Task: estimate the PBEsol result for Mo-segregated Ru(0001)/TiN(001) coincidence interface (one solute atom per 1.01 nm², with TiN strained 3.1% and -0.2% to fit a 16:11 surface-cell match at 4.3° rotation) (remark: the same calculation in r2SCAN missed its lab check; an idealized interface, with no sites tried inside the TiN).
Answer: Rice-Wang change in the work of separation per solute atom (negative if embrittling) (solute on the TiN fracture surface) 4.72 eV

Q: What does RPBE give for hydrogen interstitial at the coincident-site interface joining IrAl(110) to the O-terminated α-quartz-type SiO2(0001) face (one solute atom per 1.27 nm², with SiO2 strained 1.4% and -0.6% to fit a 10:6 surface-cell match at 0° rotation) (remark: the same calculation in r2SCAN missed its lab check; an idealized interface, with no sites tried inside the SiO2; the partner has distorted; the fracture surfaces are metastable; the conductor would break within itself first; the bare oxygen-rich face may have a lower form)?
A: The Rice-Wang change in the work of separation per solute atom (negative if embrittling) (solute on the IrAl fracture surface) is 0.10 eV.

Task: estimate the RPBE result for interstitial carbon at the Σ3 symmetric tilt grain boundary with (111) boundary plane and [1-10] tilt axis in fluorite NiSi2 (one solute per 0.88 nm² of boundary area) (remark: not checked against measurements).
Answer: Rice-Wang change in the work of separation per solute atom (negative if embrittling) (solute at its most stable site on either fracture surface) 0.07 eV

Q: What does RPBE give for Sn_Rh at the Σ5 (310)[001] STGB of CsCl-type RhAl (one solute per 0.84 nm² of boundary area) (remark: not checked against measurements)?
A: The Rice-Wang change in the work of separation per solute atom (negative if embrittling) (solute at its most stable site on either fracture surface) is -2.60 eV.

Task: estimate the r2SCAN result for Mo at the coincidence interface of Rh(111) with N-terminated TiN(111) (one solute atom per 1.00 nm², matched at 16:13 surface cells, rotated by 13.9°, TiN strained by -0.4% and -0.4%) (remark: this method missed its lab check; an idealized interface, with no sites tried inside the TiN; the host has moments that may be an artifact).
Answer: Rice-Wang change in the work of separation per solute atom (negative if embrittling) (solute on the TiN fracture surface) 0.84 eV and change in the work of separation per area (solute on the TiN fracture surface) 0.13 J/m²

Q: What does RPBE give for Ag on an interfacial Si site (coincidence interface, Si-terminated CoSi2(111) / β-Si3N4(0001)) (one solute atom per 0.49 nm², with Si3N4 strained -1.2% and -1.2% to fit a 4:1 surface-cell match at 0° rotation) (remark: the same calculation in r2SCAN missed its lab check; an idealized interface, with no sites tried inside the Si3N4; depends on the coverage, as the cell is narrow; the fracture surfaces are metastable)?
A: The Rice-Wang change in the work of separation per solute atom (negative if embrittling) (solute on the CoSi2 fracture surface) is -0.73 eV.

Task: estimate the PBEsol result for Cr at the symmetric [1-210] tilt grain boundary with (10-11) boundary plane in hcp Ru (one solute per 0.66 nm² of boundary area) (remark: only its sign in r2SCAN was checked against measurements).
Answer: Rice-Wang change in the work of separation per solute atom (negative if embrittling) (solute at its most stable site on either fracture surface) 0.51 eV

Q: What does r2SCAN+rVV10 give for W at the coincidence interface of Cu(111) with two sheets of graphene (one solute atom per 0.66 nm², matched at 12:13 surface cells, rotated by 16.1°, graphene strained by -1.5% and -1.5%) (remark: the same calculation in r2SCAN missed its lab check; an idealized interface, with no sites tried inside the graphene)?
A: The Rice-Wang change in the work of separation per solute atom (negative if embrittling) (solute on the graphene fracture surface) is 5.60 eV and the change in the work of separation per area (solute on the graphene fracture surface) is 1.36 J/m².

Task: estimate the PBEsol result for F at the coincidence heterointerface of Cu(111) on Si-terminated 3C-SiC(111) (one solute atom per 0.72 nm², with SiC strained -1.4% and -1.4% to fit a 13:9 surface-cell match at 13.9° rotation) (remark: the same calculation in r2SCAN missed its lab check; an idealized interface, with no sites tried inside the SiC; the conductor would break within itself first).
Answer: Rice-Wang change in the work of separation per solute atom (negative if embrittling) (solute on the Cu fracture surface) -0.29 eV

Q: What does RPBE give for Mg segregated at the Σ9 (114)[1-10] symmetric tilt grain boundary in fcc Cu (one solute per 1.08 nm² of boundary area) (remark: only its sign in r2SCAN was checked against measurements)?
A: The Rice-Wang change in the work of separation per solute atom (negative if embrittling) (solute left where the cleavage finds it) is -0.01 eV.

Task: estimate the RPBE result for interfacial Cl at coincident Ru(0001)/w-AlN(000-1) (N-terminated) (one solute atom per 0.76 nm², with AlN strained 0.5% and 0.5% to fit a 4:3 surface-cell match at 30° rotation) (remark: the same calculation in r2SCAN missed its lab check; an idealized interface, with no sites tried inside the AlN; includes a transfer of charge that parted faces wouldn't have).
Answer: Rice-Wang change in the work of separation per solute atom (negative if embrittling) (solute on the AlN fracture surface) -3.05 eV

Task: estimate the PBEsol result for interfacial Pt in the Cu(111)/Ti-TiN(111) coincidence interface (Ti-terminated TiN) (one solute atom per 0.66 nm², with TiN strained -2.4% and -2.4% to fit a 4:3 surface-cell match at 30° rotation) (remark: the same calculation in r2SCAN missed its lab check; an idealized interface, with no sites tried inside the TiN; the conductor would break within itself first).
Answer: Rice-Wang change in the work of separation per solute atom (negative if embrittling) (solute on the TiN fracture surface) 0.03 eV

Q: What does r2SCAN give for indium at the Σ17 (530)[001] symmetric tilt boundary of bcc Mo (one solute per 0.87 nm² of boundary area) (remark: only its sign was checked against measurements)?
A: The Rice-Wang change in the work of separation per solute atom (negative if embrittling) (solute at its most stable site on either fracture surface) is -2.05 eV and the change in the work of separation per area (solute at its most stable site on either fracture surface) is -0.38 J/m².

Task: estimate the r2SCAN result for interstitial H at the coincidence interface of Al-terminated θ-CuAl2(001) with Ti(0001) (1.08 nm² of interface per solute atom, supercell with 3:15 surface cells, rotation angle 15°, in-plane strains in Ti of 0.1% and -3.6%) (remark: this method missed its lab check; an idealized interface, with no sites tried inside the Ti; the partner has distorted; the host has moments that may be an artifact; the interface was relaxed in a higher electronic state; the conductor would break within itself first; the fracture surfaces are metastable).
Answer: Rice-Wang change in the work of separation per solute atom (negative if embrittling) (solute on the CuAl2 fracture surface) 0.48 eV

Q: What does r2SCAN give for Ti segregant at the coincidence interface between Rh(111) and β-Si3N4(0001) (one solute atom per 1.56 nm², with Si3N4 strained 2% and 2% to fit a 25:3 surface-cell match at 30° rotation) (remark: this method missed its lab check; an idealized interface, with no sites tried inside the Si3N4; the host has moments that may be an artifact; the fracture surfaces are metastable; includes a transfer of charge that parted faces wouldn't have)?
A: The Rice-Wang change in the work of separation per solute atom (negative if embrittling) (solute on the Si3N4 fracture surface) is 1.79 eV and the change in the work of separation per area (solute on the Si3N4 fracture surface) is 0.18 J/m².

Q: What does PBEsol give for Cu at the Mo(110)/Si-terminated 3C-SiC(111) coincidence interface (one solute atom per 0.84 nm², with SiC strained 2.3% and 0.2% to fit a 6:5 surface-cell match at 19.5° rotation) (remark: the same calculation in r2SCAN missed its lab check; an idealized interface, with no sites tried inside the SiC)?
A: The Rice-Wang change in the work of separation per solute atom (negative if embrittling) (solute on the Mo fracture surface) is -0.77 eV.

Q: What does RPBE give for Cu substituting for Si at the coincidence interface of tetragonal WSi2(110) with N-terminated TiN(111) (one solute atom per 0.71 nm², matched at 4:9 surface cells, rotated by 0.2°, TiN strained by 1.2% and 0.4%) (remark: the same calculation in r2SCAN missed its lab check; an idealized interface, with no sites tried inside the TiN; the fracture surfaces are metastable)?
A: The Rice-Wang change in the work of separation per solute atom (negative if embrittling) (solute on the WSi2 fracture surface) is -0.10 eV.

Q: What does r2SCAN give for Cu-segregated Ir(111)/TiN(001) coincidence interface (one solute atom per 1.02 nm², with TiN strained 3.6% and 0.3% to fit a 16:11 surface-cell match at 4.3° rotation) (remark: this method missed its lab check; an idealized interface, with no sites tried inside the TiN; may not be fully relaxed)?
A: The Rice-Wang change in the work of separation per solute atom (negative if embrittling) (solute on the TiN fracture surface) is 2.05 eV and the change in the work of separation per area (solute on the TiN fracture surface) is 0.32 J/m².

Task: estimate the r2SCAN result for Mn substituting for Al at the coincidence interface of NiAl(110) with Si-terminated 3C-SiC(111) (one solute atom per 1.16 nm², matched at 10:14 surface cells, rotated by 10.9°, SiC strained by 1.4% and -0.6%) (remark: this method missed its lab check; an idealized interface, with no sites tried inside the SiC; may not be fully relaxed; includes a transfer of charge that parted faces wouldn't have).
Answer: Rice-Wang change in the work of separation per solute atom (negative if embrittling) (solute on the SiC fracture surface) 1.94 eV and change in the work of separation per area (solute on the SiC fracture surface) 0.27 J/m²

Task: estimate the PBEsol result for Sb substituting for Si at the coincidence interface of B20 CoSi(001) with N-terminated TiN(111) (one solute atom per 1.15 nm², with TiN strained 1.5% and -2.4% to fit a 6:15 surface-cell match at 0° rotation) (remark: the same calculation in r2SCAN missed its lab check; an idealized interface, with no sites tried inside the TiN; the interface was relaxed in a higher electronic state).
Answer: Rice-Wang change in the work of separation per solute atom (negative if embrittling) (solute on the TiN fracture surface) -0.30 eV

Task: estimate the RPBE result for interstitial O at the coincidence interface of IrAl(110) with Ta-terminated WC-type TaN(0001) (one solute atom per 1.14 nm², with TaN strained -0.4% and -4.2% to fit a 9:16 surface-cell match at 5.9° rotation) (remark: the same calculation in r2SCAN missed its lab check; an idealized interface, with no sites tried inside the TaN; the conductor would break within itself first).
Answer: Rice-Wang change in the work of separation per solute atom (negative if embrittling) (solute on the IrAl fracture surface) -0.25 eV

Task: estimate the r2SCAN result for Ta substituting for Ru at the coincidence interface of RuAl(110) with Ti-terminated TiN(111) (one solute atom per 1.64 nm², matched at 13:21 surface cells, rotated by 11.3°, TiN strained by 1.7% and -1.2%) (remark: this method missed its lab check; an idealized interface, with no sites tried inside the TiN; the conductor would break within itself first).
Answer: Rice-Wang change in the work of separation per solute atom (negative if embrittling) (solute on the RuAl fracture surface) -1.13 eV and change in the work of separation per area (solute on the RuAl fracture surface) -0.11 J/m²

Task: estimate the r2SCAN+rVV10 result for Ru-for-Sc substitution at the Al3Sc(111)‖bilayer-graphene coincidence interface (a single solute atom per 0.87 nm², 3:16 in-plane cell ratio, misoriented by 30°, graphene strained 1.8%/1.8%) (remark: the same calculation in r2SCAN missed its lab check; an idealized interface, with no sites tried inside the graphene).
Answer: Rice-Wang change in the work of separation per solute atom (negative if embrittling) (solute on the Al3Sc fracture surface) -0.02 eV and change in the work of separation per area (solute on the Al3Sc fracture surface) 0.00 J/m²

Q: What does PBEsol give for Si at the Σ7 [-111] symmetric tilt boundary with a (321) boundary plane in bcc W (one solute per 0.94 nm² of boundary area) (remark: only its sign in r2SCAN was checked against measurements)?
A: The Rice-Wang change in the work of separation per solute atom (negative if embrittling) (solute at its most stable site on either fracture surface) is -0.88 eV.